First-principles data

formula, space group, system, functional, remark, result
gas-phase dissociation GeCl3(NHMe)⁻ → GeCl2(NHMe) + Cl⁻, -, -, ωB97M-V//ωB97X-D3(BJ), not checked against measurements, 0 K dissociation energy 1.71 eV
Al adatom on the Al-terminated C15 Al2Lu(111) surface, -, "ideal cut, lowest-energy termination", PBEsol + transition-state theory with r2SCAN vibrations, the same calculation in r2SCAN missed its lab check on pure metals' adatoms, "log10 of the defect diffusion coefficient in cm²/s at 300 °C -9.5; log10 of the surface-layer thickness–diffusivity product for mass transport (δD, cm^3 s^-1), 100 °C, at exact stoichiometry -32.7; log10 of the surface-layer thickness–diffusivity product for mass transport (δD, cm^3 s^-1), 300 °C, at exact stoichiometry -24.6; log10 of the surface-layer thickness–diffusivity product for mass transport (δD, cm^3 s^-1), 400 °C, at exact stoichiometry -22.3"
"hydroxylated bixbyite In2O3(111), with 3.4 bridging OH per nm²", -, "surface In atom (bonded to 5 O, and to N of the adsorbate; 1.0 Å below the adsorbate-free surface's top heavy atom) beside the adsorbed product of the step O-H* + Hf(NEtMe)4 → O-Hf(NEtMe)3* + HNEtMe, coverage 0.56 per nm²", PBEsol ΔSCF on r2SCAN+rVV10 geometries, "its lab check passed, but had no case like this; its calibration, in a metal, may not carry over; the product may have lower forms", In 3d5/2 XPS binding energy referred to the vacuum level of the surface before adsorption and calibrated to a single measured peak 448.20 eV
carbon, Fd-3m, "W interstitial defect, in the lowest form on its migration path", DFT-HSE06, a rival form or path lies close; the same calculation in r2SCAN missed its lab check, "lowest principal value of the force dipole tensor at defect charge q = 0 (positive when it dilates the crystal) 43.2 eV; P2 (q = 0), elastic dipole tensor eigenvalue with P1 ≤ P2 ≤ P3 (positive for expansion) 59.0 eV; largest principal value of the elastic dipole tensor in charge state 0 (positive for lattice expansion) 104.9 eV"
wurtzite cadmium selenide, -, Ti incorporated on the Cd sublattice, DD-RSH-CAM, -, "nearest-neighbour Ti–Se distance, charge state +2 2.40 angstrom; distance of the Ti atom from the lattice site, charge +2 0.01 angstrom; nearest-neighbour Ti–Se distance, charge state +1 2.52 angstrom; distance of the Ti atom from the lattice site, charge +1 0.01 angstrom; nearest-neighbour Ti–Se distance, charge state 0 2.62 angstrom; distance of the Ti atom from the lattice site, charge 0 0.02 angstrom"
"amorphous multicomponent oxide with In, Ga and Zn cations in a mole ratio of 3:1:1", -, "O atom (bonded to 4 In; 3.43 Å from the defect) at interstitial H (charge -1; as H on metal; nearest metals In at 1.9 Å, In at 2.1 Å, In at 2.9 Å, In at 3.2 Å and In at 3.7 Å)", HSE06 on r2SCAN geometries, such values missed their lab check; a learned potential made the glass; usually not the lowest form at this charge; includes a lasting rearrangement of the glass, C_Q(¹⁷O) -3.07 MHz
hydroxylated α-cristobalite SiO2(101) with 4.9 single silanols per nm², -, "reaction O-Hf(C5H5)(NMe2)2* + H2 → O-HfH(C5H5)(NMe2)* + HNMe2 (co-reactant's ligand exchange; following O-H* + HfCp(NMe2)3 → O-Hf(C5H5)(NMe2)2* + HNMe2; the grafted Hf is bonded to one O of the surface), 1.63 nm² cell", ωB97M-V//r2SCAN+rVV10, r2SCAN+rVV10 missed its lab check on barriers; a lower path may exist, barrier height referenced to the adsorbed state 1.14 eV; transition state energy with respect to the isolated reactants 1.08 eV
otherwise hydrogen-terminated 4H-SiC(000-1) surface with steps one bilayer high, -, "reaction SiCl2(g) → SiCl2* (addition to dangling bonds; the Si atom bridges the two sites) at an atom of a step's edge and the lower terrace's nearest (bare Si and bare C), 2.62 nm² cell", rev-vdW-DF2//r2SCAN+rVV10, not checked against measurements, reaction energy relative to the separated reactants -3.87 eV
Ti(NMe2)4 adsorbed on bare Ir(111), -, "coverage 0.98 per nm², intact", rev-vdW-DF2, -, shortest adsorbate–surface Ti–Ir distance 2.76 angstrom
a Si dangling bond (backed by three Si) near the interface of HfSiO4 on Si(001), -, "0.6 Å into the Si from interface 1, the upper (001) face of Si against HfSiO4, total charge 0, reaction: Si• + H2O → Si-OH + H", HSE06 + transition-state theory with a kT/h prefactor, "one path at one site in one model; the released atom ends up bonded, not free; an end point may not be fully relaxed; more than one step, with one saddle converged; the path dips below its end; the products have a lower arrangement; not checked against measurements", common logarithm of the zero-point-corrected back-reaction rate in s⁻¹ at 125 °C 6.5; common logarithm of the zero-point-corrected back-reaction rate in s⁻¹ at 400 °C 9.3
a-InGaZnO4 obtained at a quenching rate of 3 K ps⁻¹, -, "O atom (of a hydroxyl; neighbours Ga at 1.95 Å (which has 5 O), In at 2.14 Å (6 O); H at 0.982 Å; 0.98 Å from the defect) at interstitial H (charge +1; as a hydroxyl; nearest metals Ga at 2.3 Å, Ga at 2.7 Å, In at 2.8 Å, Zn at 2.9 Å and In at 3.0 Å)", HSE06 ΔSCF on r2SCAN geometries, "a learned potential made the glass; includes a lasting rearrangement of the glass; without the cell's charged background, about 0.2 eV higher per unit of positive charge", XPS chemical shift ΔEb of the O 1s level relative to its mean in the defect-free film 0.88 eV
amorphous In-Ga-Zn oxide (In:Ga:Zn = 1:1:2), -, "O atom (bonded to 1 In, 1 Ga and 1 Zn at 1.83 to 2.14 Å), defect-free, quenched sample 5", r2SCAN with semicore states, such values missed their lab check; a learned potential made the glass, C_Q(¹⁷O) 5.44 MHz
bare Co(0001), -, "bis(cyclopentadienyl)cobalt adsorbed on a full inhibitor layer of acetylacetone (enol) (bound by Hacac → C5H7O2* + ½ H2; 2.7 per nm²), less one molecule per cell,, 1.47 nm² cell, gas at 10 Pa", transition-state theory on rev-vdW-DF2//r2SCAN+rVV10, not checked against measurements; with estimated vibrations, "base-10 logarithm of the equilibrium fractional coverage of the intact adsorbate at 250 °C, without reactions -2.7"
clean NiSi(010) slab (Miller indices referred to the Pnma cell with b shortest), -, "surface Ni atom (bonded to 4 Si, and to 2 C of the adsorbate; 0.2 Å above the adsorbate-free surface's top heavy atom) beside intact adsorbed pyridine, coverage 0.89 per nm²", r2SCAN ΔSCF on r2SCAN+rVV10 geometries, "its lab check passed, but had no case like this; the thin slab distorts; the surface is metastable, as it has a lower form; its calibration, in a metal, may not carry over", Fermi-referenced Ni 2p3/2 XPS binding energy calibrated to a single measured peak 853.21 eV
an isolated pair of neutral C and Cs atoms, -, lowest electronic state found, scalar-relativistic r2SCAN, -, highest occupied molecular orbital energy at a separation of 0.15 Å -2.43 eV; highest occupied molecular orbital energy at a separation of 0.2 Å -2.49 eV; highest occupied molecular orbital energy at a separation of 0.25 Å -2.58 eV; highest occupied molecular orbital energy at a separation of 0.3 Å -2.79 eV; highest occupied molecular orbital energy at a separation of 0.35 Å -3.19 eV; highest occupied molecular orbital energy at a separation of 0.4 Å -3.34 eV
isolated Ru adatom on Ru(0001) biaxially stretched by 1.5%, -, -, r2SCAN+rVV10, not checked against measurements, hopping diffusion barrier E_hop along the lowest-barrier direction 0.531 eV
reaction Ir(Cp)* → Ir(cyclo[CCHCHCHCH])* + H* on Al/Ir-terminated IrAl(110), -, -, harmonic transition-state theory on rev-vdW-DF2, this method missed its lab check on barriers, base-10 logarithm of the forward reaction rate constant in s⁻¹ at 200 °C 1.3; base-10 logarithm of the forward reaction rate constant in s⁻¹ at 300 °C 3.1; base-10 logarithm of the forward reaction rate constant in s⁻¹ at 400 °C 4.4; base-10 logarithm of the per-site reverse rate constant in s⁻¹ at 300 °C and unit coverages 4.6
vacancy of W in free-standing monolayer WSSe (Janus 2H), -, -, DFT-HSE06, "such sites, shapes and spins missed their lab check", "total spin moment, charge state +1 1 μ_B; total spin moment, charge state 0 0.0 μ_B; total spin moment, charge state -1 1 μ_B"
diamond cubic Si, Fd-3m, "interstitial vanadium (V, which isn't a vacancy), charge 0, spin 5/2, about Td symmetry, nucleus: Si with 4 Si at 2.31 to 2.41 Å and 1 V at 2.49 Å, 2.49 Å from the atom with the most spin, mean of 4 alike", r2SCAN on HSE06 geometries, the ground state is unsure; the isotropic part lacks core polarization, isotropic ²⁹Si hyperfine parameter A_iso 5.40 MHz; ²⁹Si anisotropic hyperfine parameter b (with A∥ = a + 2b) 1.01 MHz
c-boron phosphide, -, "Al incorporated on the B sublattice, neutral, 1e20 defects/cm³", HSE06 (partly with r2SCAN force constants) + T-matrix and Boltzmann transport, the same calculation in r2SCAN missed its lab check, lattice contribution to thermal conductivity at 300 K including boundary scattering with Lb = 20 nm 27.7 W/mK; lattice contribution to thermal conductivity at 300 K including boundary scattering with Lb = 100 nm 63.6 W/mK; lattice contribution to thermal conductivity at 300 K including boundary scattering with Lb = 1000 nm 126 W/mK
the reaction SiH3OC(CH3)(CHC(CH3)(O))* → acac* + SiH3* on Si-terminated CoSi2(111), -, acac: acetylacetonate, r2SCAN+rVV10//rev-vdW-DF2, the same calculation in rev-vdW-DF2 missed its lab check, saddle-point energy with respect to the gaseous reactant -0.55 eV
180° DW on (10-10) in wurtzite-type BeO, -, "the zigzag inversion boundary IDB*, at -2% biaxial strain across the polar axis", HSE06 on r2SCAN+rVV10 geometries, not checked against measurements, "σDW 225.7 mJ/m²; ΔE‡ for a one-step displacement of the whole domain wall, per wall area 576.8 mJ/m²"
gaseous Se(iPr)2, -, name: diisopropylselenium, ωB97X-D3(BJ), -, distance from central Se to ligand C 1.954 angstrom; C–Se–C angle 101 deg
clean Cu(100), -, "O atom (bonded to 4 Cu of the surface) of reacted O3 (split into O (on Cu) and O2 (on Cu)), coverage 0.99 per nm²", r2SCAN+rVV10, other products may be lower, closest O–Cu contact distance to the surface 1.91 angstrom; longest O–Cu bond length to the surface 2.02 angstrom; vertical position with respect to the top non-H surface atom prior to adsorption 0.8 angstrom